Relaxed structures from a DFT study of SiH3SiH2SiH2 adsorbed on Si/Ti-terminated Ti5Si3(0001)

They can include metastable forms and reference structures, such as a clean host or a free molecule. Learned potentials proposed many of the starting structures, and made any amorphous part.

A slab (H7Si39Ti54, net moment 0.8 μB), relaxed in rev-vdW-DF2 with the first 48 atoms held:
100
Lattice="12.894 0 0 -6.447 11.1665 0 0 0 25" pbc="T T F"
Si 6.447 0.807 6
Si 2.525 1.458 6
Si 10.369 1.458 6
Ti 0 1.858 6
Ti 4.838 2.793 6
Ti 8.056 2.793 6
Si 0 4.529 6
Si 3.922 5.18 6
Si 8.972 5.18 6
Ti 6.447 5.58 6
Ti -1.609 6.515 6
Ti 1.609 6.515 6
Si 6.447 8.251 6
Si -2.525 8.902 6
Si 2.525 8.902 6
Ti 0 9.303 6
Ti -4.838 10.237 6
Ti 4.838 10.237 6
Ti 4.298 0 7.276
Ti 8.596 0 7.276
Ti -2.149 3.722 7.276
Ti 2.149 3.722 7.276
Ti -4.298 7.444 7.276
Ti 4.298 7.444 7.276
Ti 1.609 0.929 8.552
Ti 11.285 0.929 8.552
Ti 6.447 1.864 8.552
Si 3.922 2.264 8.552
Si 8.972 2.264 8.552
Si 0 2.915 8.552
Ti 4.838 4.651 8.552
Ti 8.056 4.651 8.552
Ti 0 5.586 8.552
Si -2.525 5.987 8.552
Si 2.525 5.987 8.552
Si 6.447 6.637 8.552
Ti -1.609 8.373 8.552
Ti 1.609 8.373 8.552
Ti 6.447 9.308 8.552
Si -3.922 9.709 8.552
Si 3.922 9.709 8.552
Si 0 10.36 8.552
Ti 4.298 0 9.829
Ti 8.596 0 9.829
Ti -2.149 3.722 9.829
Ti 2.149 3.722 9.829
Ti -4.298 7.444 9.829
Ti 4.298 7.444 9.829
Ti 4.863 2.813 11.02
Ti 8.038 2.807 11.047
Ti 6.452 5.536 11.037
Ti -4.902 10.268 11.01
Si 6.456 0.786 11.111
Si 10.338 1.486 11.122
Ti -0.005 1.837 11.101
Si 0.006 4.512 11.087
Si 3.899 5.197 11.117
Si 9.008 5.187 11.089
Ti -1.577 6.543 11.107
Ti 1.595 6.534 11.074
Si 6.437 8.194 11.113
Si 2.545 8.922 11.093
Ti -0.014 9.271 11.089
Ti 4.853 10.247 11.07
Si 2.549 1.489 11.159
Si -2.579 8.921 11.157
Ti 4.303 0.001 12.432
Ti 8.589 0.007 12.537
Ti 2.13 3.755 12.549
Ti 4.267 7.445 12.541
Ti 8.613 7.37 12.512
Ti -2.096 3.771 12.564
Ti 1.556 8.358 13.447
Ti 6.386 9.362 13.446
Si -4.032 9.677 13.406
Ti 11.317 0.902 13.467
Ti 6.493 1.981 13.539
Si 3.962 2.3 13.516
Ti 8.05 4.648 13.53
Ti 0.013 5.583 13.482
Si 9.026 2.275 13.628
Ti 4.873 4.665 13.567
Si 6.444 6.672 13.589
Si 0.012 10.371 13.633
Ti 1.768 0.922 13.695
Si 0.037 2.841 13.715
Si 2.499 6.016 13.699
Si -2.46 6.052 13.742
Ti -1.737 8.544 13.703
Si 3.905 9.72 13.673
Si -2.324 11.001 14.961
H 2.614 0.28 15.429
Si 6.537 3.77 15.42
H 7.839 4.765 15.374
H 5.159 4.633 15.463
H -2.258 9.461 15.468
Si 5.61 1.303 16.056
H 4.71 2.148 16.914
H 6.667 3.7 16.913
H 6.573 0.623 16.987

A slab (H7Si39Ti54, net moment 0.9 μB), relaxed in rev-vdW-DF2 with the first 48 atoms held:
100
Lattice="12.894 0 0 -6.447 11.1665 0 0 0 25" pbc="T T F"
Si 6.447 0.807 6
Si 2.525 1.458 6
Si 10.369 1.458 6
Ti 0 1.858 6
Ti 4.838 2.793 6
Ti 8.056 2.793 6
Si 0 4.529 6
Si 3.922 5.18 6
Si 8.972 5.18 6
Ti 6.447 5.58 6
Ti -1.609 6.515 6
Ti 1.609 6.515 6
Si 6.447 8.251 6
Si -2.525 8.902 6
Si 2.525 8.902 6
Ti 0 9.303 6
Ti -4.838 10.237 6
Ti 4.838 10.237 6
Ti 4.298 0 7.276
Ti 8.596 0 7.276
Ti -2.149 3.722 7.276
Ti 2.149 3.722 7.276
Ti -4.298 7.444 7.276
Ti 4.298 7.444 7.276
Ti 1.609 0.929 8.552
Ti 11.285 0.929 8.552
Ti 6.447 1.864 8.552
Si 3.922 2.264 8.552
Si 8.972 2.264 8.552
Si 0 2.915 8.552
Ti 4.838 4.651 8.552
Ti 8.056 4.651 8.552
Ti 0 5.586 8.552
Si -2.525 5.987 8.552
Si 2.525 5.987 8.552
Si 6.447 6.637 8.552
Ti -1.609 8.373 8.552
Ti 1.609 8.373 8.552
Ti 6.447 9.308 8.552
Si -3.922 9.709 8.552
Si 3.922 9.709 8.552
Si 0 10.36 8.552
Ti 4.298 0 9.829
Ti 8.596 0 9.829
Ti -2.149 3.722 9.829
Ti 2.149 3.722 9.829
Ti -4.298 7.444 9.829
Ti 4.298 7.444 9.829
Ti 8.039 2.804 11.049
Ti 6.449 5.519 11.033
Ti -4.918 10.261 10.968
Si 6.452 0.783 11.136
Si 2.52 1.473 11.129
Si 10.332 1.486 11.124
Ti -0.017 1.841 11.104
Ti 4.837 2.795 11.137
Si 0.007 4.513 11.083
Si 3.892 5.196 11.109
Si 9.01 5.177 11.051
Ti -1.579 6.548 11.113
Ti 1.595 6.532 11.075
Si 6.432 8.181 11.119
Si 2.54 8.923 11.089
Ti -0.02 9.263 11.082
Ti 4.852 10.245 11.077
Si -2.584 8.932 11.154
Ti 4.283 0.017 12.471
Ti 8.59 0.006 12.541
Ti 8.633 7.324 12.48
Ti 4.257 7.453 12.538
Ti 2.13 3.737 12.559
Ti -2.099 3.784 12.553
Si -4.054 9.631 13.293
Ti 1.537 8.36 13.439
Ti 6.366 9.37 13.443
Ti 11.308 0.904 13.472
Ti 6.508 2.062 13.526
Ti 4.852 4.724 13.54
Ti 8.116 4.691 13.49
Ti 0.019 5.571 13.477
Si 6.454 6.698 13.536
Ti 1.679 0.878 13.634
Si 9.03 2.287 13.613
Si -0.003 10.364 13.614
Si 3.927 2.288 13.667
Si 0.023 2.845 13.718
Si 2.491 6.018 13.697
Ti -1.73 8.514 13.66
Si 3.897 9.724 13.687
Si -2.441 6.049 13.765
Si -2.611 10.787 14.977
H 2.365 0.07 15.448
H 6.597 1.363 15.402
Si 6.57 4.117 15.36
H 7.942 4.948 15.377
H 5.152 4.878 15.454
Si 5.038 1.454 15.649
H -2.403 9.333 15.557
H 6.629 3.713 16.798
H 4.856 2.153 16.963

A slab (H7Si39Ti54, net moment 2.9 μB), relaxed in rev-vdW-DF2 with the first 48 atoms held:
100
Lattice="12.894 0 0 -6.447 11.1665 0 0 0 25" pbc="T T F"
Si 6.447 0.807 6
Si 2.525 1.458 6
Si 10.369 1.458 6
Ti 0 1.858 6
Ti 4.838 2.793 6
Ti 8.056 2.793 6
Si 0 4.529 6
Si 3.922 5.18 6
Si 8.972 5.18 6
Ti 6.447 5.58 6
Ti -1.609 6.515 6
Ti 1.609 6.515 6
Si 6.447 8.251 6
Si -2.525 8.902 6
Si 2.525 8.902 6
Ti 0 9.303 6
Ti -4.838 10.237 6
Ti 4.838 10.237 6
Ti 4.298 0 7.276
Ti 8.596 0 7.276
Ti -2.149 3.722 7.276
Ti 2.149 3.722 7.276
Ti -4.298 7.444 7.276
Ti 4.298 7.444 7.276
Ti 1.609 0.929 8.552
Ti 11.285 0.929 8.552
Ti 6.447 1.864 8.552
Si 3.922 2.264 8.552
Si 8.972 2.264 8.552
Si 0 2.915 8.552
Ti 4.838 4.651 8.552
Ti 8.056 4.651 8.552
Ti 0 5.586 8.552
Si -2.525 5.987 8.552
Si 2.525 5.987 8.552
Si 6.447 6.637 8.552
Ti -1.609 8.373 8.552
Ti 1.609 8.373 8.552
Ti 6.447 9.308 8.552
Si -3.922 9.709 8.552
Si 3.922 9.709 8.552
Si 0 10.36 8.552
Ti 4.298 0 9.829
Ti 8.596 0 9.829
Ti -2.149 3.722 9.829
Ti 2.149 3.722 9.829
Ti -4.298 7.444 9.829
Ti 4.298 7.444 9.829
Ti -4.864 10.252 11.024
Si 6.445 0.781 11.079
Si 2.552 1.473 11.094
Si 10.339 1.474 11.141
Ti 0 1.824 11.062
Ti 4.861 2.813 11.084
Ti 8.019 2.814 11.06
Si -0.001 4.49 11.108
Si 3.889 5.199 11.095
Si 8.993 5.194 11.08
Ti 6.442 5.549 11.084
Ti -1.587 6.534 11.087
Ti 1.577 6.533 11.083
Si 6.447 8.219 11.101
Si -2.569 8.927 11.122
Si 2.558 8.922 11.108
Ti -0.005 9.274 11.086
Ti 4.866 10.252 11.062
Ti 4.321 0.032 12.536
Ti 8.57 0.002 12.532
Ti 2.155 3.718 12.544
Ti 10.73 3.744 12.532
Ti 4.304 7.44 12.547
Ti 8.582 7.407 12.537
Ti 1.608 0.918 13.489
Ti 6.434 1.853 13.459
Ti 4.809 4.667 13.478
Ti 8.062 4.667 13.461
Ti -0.006 5.583 13.475
Ti -1.602 8.369 13.476
Ti 1.606 8.378 13.475
Ti 6.452 9.317 13.505
Si -3.908 9.7 13.544
Ti 11.23 0.96 13.604
Si 8.911 2.3 13.634
Si -0.011 2.903 13.636
Si 3.924 9.722 13.639
Si 3.951 2.291 13.698
Si -2.495 6.009 13.703
Si 2.488 6.006 13.678
Si 6.439 6.598 13.696
Si -0.005 10.324 13.699
H 10.37 1.44 15.338
Si -6.353 11.126 15.282
H 1.465 0.676 15.545
H 6.607 9.59 15.582
Si 11.355 1.047 16.496
H 0.386 3.531 16.885
H -1.959 4.127 17.159
H 10.482 0.182 17.349
Si -0.922 3.095 17.459
H -0.787 2.946 18.939

A slab (H7Si39Ti54, net moment 1.1 μB), relaxed in rev-vdW-DF2 with the first 48 atoms held:
100
Lattice="12.894 0 0 -6.447 11.1665 0 0 0 25" pbc="T T F"
Si 6.447 0.807 6
Si 2.525 1.458 6
Si 10.369 1.458 6
Ti 0 1.858 6
Ti 4.838 2.793 6
Ti 8.056 2.793 6
Si 0 4.529 6
Si 3.922 5.18 6
Si 8.972 5.18 6
Ti 6.447 5.58 6
Ti -1.609 6.515 6
Ti 1.609 6.515 6
Si 6.447 8.251 6
Si -2.525 8.902 6
Si 2.525 8.902 6
Ti 0 9.303 6
Ti -4.838 10.237 6
Ti 4.838 10.237 6
Ti 4.298 0 7.276
Ti 8.596 0 7.276
Ti -2.149 3.722 7.276
Ti 2.149 3.722 7.276
Ti -4.298 7.444 7.276
Ti 4.298 7.444 7.276
Ti 1.609 0.929 8.552
Ti 11.285 0.929 8.552
Ti 6.447 1.864 8.552
Si 3.922 2.264 8.552
Si 8.972 2.264 8.552
Si 0 2.915 8.552
Ti 4.838 4.651 8.552
Ti 8.056 4.651 8.552
Ti 0 5.586 8.552
Si -2.525 5.987 8.552
Si 2.525 5.987 8.552
Si 6.447 6.637 8.552
Ti -1.609 8.373 8.552
Ti 1.609 8.373 8.552
Ti 6.447 9.308 8.552
Si -3.922 9.709 8.552
Si 3.922 9.709 8.552
Si 0 10.36 8.552
Ti 4.298 0 9.829
Ti 8.596 0 9.829
Ti -2.149 3.722 9.829
Ti 2.149 3.722 9.829
Ti -4.298 7.444 9.829
Ti 4.298 7.444 9.829
Ti 6.446 5.542 11.021
Si 6.457 0.767 11.139
Si 2.55 1.478 11.123
Si 10.336 1.473 11.111
Ti -0.008 1.838 11.08
Ti 4.881 2.803 11.086
Ti 8.037 2.8 11.059
Si -0.009 4.5 11.084
Si 3.892 5.199 11.106
Si 8.997 5.184 11.07
Ti -1.587 6.522 11.074
Ti 1.574 6.535 11.091
Si 6.449 8.191 11.123
Si -2.534 8.904 11.059
Si 2.559 8.92 11.092
Ti 0.008 9.262 11.058
Ti -4.849 10.242 11.098
Ti 4.881 10.25 11.09
Ti -2.151 3.728 12.539
Ti 2.09 3.773 12.526
Ti -4.24 7.396 12.513
Ti 4.264 7.441 12.542
Ti -2.13 11.12 12.504
Ti 2.158 11.156 12.547
Ti -1.538 8.317 13.405
Ti 1.498 0.897 13.485
Ti 11.301 0.923 13.475
Si 3.857 2.282 13.494
Ti 4.873 4.674 13.531
Ti 8.073 4.651 13.475
Ti 0.007 5.562 13.476
Si 6.463 6.665 13.526
Ti 1.627 8.372 13.474
Ti 6.417 9.311 13.467
Ti 6.428 1.889 13.577
Si 8.966 2.261 13.648
Si -3.951 9.646 13.604
Si 0.016 10.301 13.632
Si -0.018 2.896 13.7
Si -2.478 5.983 13.712
Si 2.496 6.004 13.714
Si 3.943 9.723 13.69
Si 6.549 3.959 15.353
H 7.882 4.835 15.391
H 1.759 0.866 15.469
H 6.224 1.14 15.453
Si 4.672 1.397 15.537
H 5.171 4.783 15.462
Si -3.5 10.983 15.49
H -3.795 10.201 16.738
H 4.506 2.271 16.753
H 6.602 3.49 16.772
